Simulation summary

Task: estimate the SevenNet-0 (machine-learned potential) result for TiSn3S4Se4 (P3m1, trigonal) (remark: doubtful: it includes the strain energy of another functional's geometry).
Answer: formation energy -0.6 eV per atom

Task: estimate the PET-OMAD-S (machine-learned potential) result for In5NAs4 (R3m).
Answer: formation energy 0.0 eV per atom

Q: What does PBEsol give for TiHf2CN2 (I4mm)?
A: The formation energy is -1.6 eV per atom.

Q: What does HSE06 give for Sr2MgI6 (C2/m) (remark: doubtful: it includes the strain energy of another functional's geometry)?
A: The formation energy is -1.7 eV per atom.

Q: What does PBEsol+D3(BJ) give for ordered Mg0.5Zn0.5O (P4/mmm, tetragonal)?
A: The formation energy is -2.3 eV per atom.

Q: What does r²SCAN give for CsLiH4N2 (Pm, monoclinic)?
A: The formation energy is -0.4 eV per atom.

Q: What does r²SCAN give for TiCuAl2 (P4mm, tetragonal)?
A: The formation energy is -0.2 eV per atom.

Q: What does HSE06 give for TiCuGe (P4/nmm, tetragonal) (remark: doubtful: it includes the strain energy of another functional's geometry)?
A: The formation energy is -0.5 eV per atom.

Q: What does HSE06 give for Ga2AlPTe3 (Cm, monoclinic)?
A: The formation energy is -0.5 eV per atom.

Q: What does PBEsol give for Zn4Pt2InAl (P-6m2, hexagonal)?
A: The formation energy is -0.4 eV per atom.

Q: What does OFR2 give for BaZn3Ga (I4mm, tetragonal)?
A: The formation energy is -0.3 eV per atom.

Task: estimate the HSE06 result for ordered Ti1.5Hf0.5Cu (P4/mmm, tetragonal).
Answer: formation energy 0.0 eV per atom

Task: estimate the LDA result for MgHg4Se2Te3 (I-4m2).
Answer: formation energy -0.3 eV per atom

Q: What does BEEF-vdW give for MgCdSn2P4 (I-4)?
A: The formation energy is -0.2 eV per atom.

Task: estimate the rev-vdW-DF2 result for ordered GeS0.4Se0.6 (I4/mmm, tetragonal).
Answer: formation energy -0.3 eV per atom

Q: What does PBEsol give for Ti6Mo2Cu3Ni (I4mm, tetragonal)?
A: The formation energy is -0.2 eV per atom.

Q: What does r²SCAN+SOC give for Cd3Pt4Li (I4/mmm) (remark: doubtful: it includes the strain energy of another functional's geometry)?
A: The formation energy is -0.4 eV per atom.

Q: What does PET-OMAD-S (machine-learned potential) give for HfZrTaN3 (C2/c, monoclinic)?
A: The formation energy is -1.7 eV per atom.

Task: estimate the HSE06 result for Fe2Pt (Cmmm, orthorhombic).
Answer: formation energy -0.4 eV per atom

Task: estimate the r²SCAN+rVV10 result for Cr2InGaO8 (Imm2, orthorhombic).
Answer: formation energy -1.8 eV per atom

Q: What does r²SCAN give for CsMgRhCl6 (P312)?
A: The formation energy is -1.6 eV per atom.

Task: estimate the r²SCAN result for ScZrSi2Bi2 (P4mm, tetragonal).
Answer: formation energy -0.4 eV per atom

Task: estimate the LAK result for LaZnAl (Imm2, orthorhombic) (remark: doubtful: it includes the strain energy of another functional's geometry).
Answer: formation energy -0.5 eV per atom

Q: What does rev-vdW-DF2 give for La4In4SeS (C2/m, monoclinic) (remark: doubtful: it includes the strain energy of another functional's geometry)?
A: The formation energy is -1.1 eV per atom.